Formula & Space group & Case & Theory & Remark & Result \\
\hline
S_Si substitutional defect at the coincidence-site interface of tetragonal-phase MoSi₂(110) and N-terminated TiN(111) & - & Γ = 1/0.71 atoms/nm², 4:9 interface supercell, twisted by 0.1°, TiN lattice strained 0.9% and 0.6% & PBEsol & not checked against measurements; an idealized interface, with no sites tried inside the TiN & solute segregation energy to the energetically preferred site from a substitutional site in bulk MoSi₂ (negative if bound) -1.42 eV \\
Al8SbAs7 & F-43m & Na on Al's site, an ordered alloy, on the 16e site with 4 As neighbours at a mean 2.48 Å & HSE06 & - & zero-phonon line (ZPL) for electron capture at q = -1 0.98 eV; dFC (electron capture, initial charge state -1) 0.23 eV; average vibrational quantum for electron capture by a centre of charge -1 34 meV; Huang–Rhys factor S (lower bound, electron capture, q = -1) 6.7; classical barrier height Eb for radiationless electron capture at defect charge -1 0.63 eV; emission peak energy for radiative electron capture in charge state -1 0.75 eV \\
hydroxylated monoclinic ZrO2(-111), with 4.5 bridging OH per nm² & - & Cl atom (in Cl3Ti; bonded to Ti) of the adsorbed product of the step O-H* + TiCl4 → O-TiCl3* + HCl, coverage 0.75 per nm² & PBEsol ΔSCF on r2SCAN+rVV10 geometries & its lab check passed, but had no case like this; the product may have lower forms & BE(Cl 2p3/2) relative to E_vac of the surface prior to adsorption (single-line experimental calibration) 202.80 eV \\
the reaction NH3* + I* → NH2* + HI* on Sc/Si-terminated ScSi(010) (axes c < a < b) & - & - & harmonic transition-state theory on optB88-vdW//rev-vdW-DF2 & the same calculation in rev-vdW-DF2 missed its lab check on barriers; a lower path, on which other bonds change too, may exist & log10 of the forward reaction rate per site in s⁻¹ at unit coverages and 200 °C -8.9; log10 of the forward reaction rate per site in s⁻¹ at unit coverages and 300 °C -5.1; log10 of the forward reaction rate per site in s⁻¹ at unit coverages and 400 °C -2.4; log₁₀(k_−1/s⁻¹), reverse step, per site with θ = 1 for each reacting adsorbate, T = 300 °C 9.2 \\
a Si dangling bond (backed by three C) near the interface of SiO2 on the polar faces of 4H-SiC & - & 0.8 Å into the 4H-SiC from interface 1, the Si face, (0001), of 4H-SiC against SiO2, total charge +1, reaction: Si-H → H in one of that atom's back bonds & HISS & one path at one site in one model; the same calculation in HSE06 missed its lab check & energy of the transition state relative to the neutral passivated site alone and a hole at the valence edge of 4H-SiC 1.70 eV; energy of the final state relative to the neutral passivated site alone and a hole at the valence edge of 4H-SiC 1.57 eV \\
a-Ga-Zn-O (cation ratio Ga:Zn = 1:2) & - & O atom (bonded to 1 Ga and 3 Zn; 3.34 Å from the defect) at an O vacancy (charge 0; the missing O was bonded to 1 Ga and 3 Zn; nearest metals Ga at 1.4 Å, Zn at 2.0 Å, Zn at 2.4 Å, Zn at 2.5 Å and Ga at 3.4 Å) & HSE06 on r2SCAN geometries & such values missed their lab check; a learned potential made the glass; includes a lasting rearrangement of the glass & electric quadrupole coupling constant C_Q of the O-17 nucleus 2.72 MHz \\
gaseous NiF2 & - & 10 Pa in 100 Pa of N2 & unimolecular rate theory on CCSD(T)//PBE0-D3(BJ) & the same calculation in ωB97M-V missed its lab check on main-group rates; the program warned about an electronic state; a large T1 diagnostic & log10(k_max / s⁻¹) for total one-step unimolecular decomposition at 100 °C, with k_max an upper bound -59.1; log10(k_max / s⁻¹) for total one-step unimolecular decomposition at 200 °C, with k_max an upper bound -44.3; log10(k_max / s⁻¹) for total one-step unimolecular decomposition at 300 °C, with k_max an upper bound -34.7; log10(k_max / s⁻¹) for total one-step unimolecular decomposition at 400 °C, with k_max an upper bound -28.0 \\
TaN(100) slab (cubic polymorph), initially bare, with F surface coverage of 20.8 atoms per square nanometre & - & removal of one surface atom as TaF5(g), 0.77 nm^2 surface supercell & rev-vdW-DF2//r2SCAN+rVV10 & not checked against measurements; a rebuilt layer, which a real surface needn't reach; an upper bound; r2SCAN+rVV10's magnetism here may be an artefact; the slab may be too thin; the starting surface has a lower form & E_removal (easiest site found, any ligands from the surface) 2.91 eV \\
GaSb (F-43m) with Ca on 3.12% of the Ga sites (5.5×10²⁰ cm⁻³) & - & periodic array of neutral dopants, at the undoped r2SCAN+rVV10 lattice, site symmetry 3m, no spin-orbit coupling & r²SCAN & the same calculation in HSE06 missed its lab check; another form is close in energy, and other methods may prefer it & computed Eg(charged) − Eg(neutral) for the undoped host with as many holes in jellium 0.001 eV; optical gap widening in a charged cell of the undoped host with as many holes and a uniform negative background 0.487 eV; hole optical effective mass (undoped host, same hole concentration, jellium background) 0.321 m₀; unscreened plasma energy Ep of the host crystal with the same hole density compensated by jellium instead of dopant ions 1.54 eV \\
p(2×2) asymmetric-dimer phase of clean Si₀.₅Ge₀.₅(100) & - & Pt atom (in C8H13Pt; bonded to 3 C, and to Ge of the surface) of reacted Pt(MeCp)Me3 (split into C8H13Pt (on Ge and Si) and CH3 (on Si)), adsorbed at a surface density of 0.82 × 10¹⁴ per cm² & r2SCAN ΔSCF on r2SCAN+rVV10 geometries & not checked against measurements; one random arrangement of the alloy; other products may be lower; less sure for a transition metal in a compound & initial-state part of the Pt 4f7/2 shift (relative to Pt bonded to 8 C in gaseous Pt(MeCp)Me3) 0.97 eV \\
clean GaP(110) & - & reaction As4(g) → As4* (adsorption of a growth species), 1.25 nm² cell & r2SCAN+rVV10 & - & change in the cell's outward dipole (with the molecule adsorbed, from the slab before adsorption) 0.28 e Å \\
fluorite cerium dioxide & - & manganese substitutional on cerium & r2SCAN with HSE06 band edges & less sure for a partly filled d or f shell; r2SCAN misplaces the host's 4f levels; the host's gap may be too narrow; this method missed its lab check & trap level Et − Ev (-/+) 1.52 eV; trap depth Ec − Et (-/+) 2.10 eV \\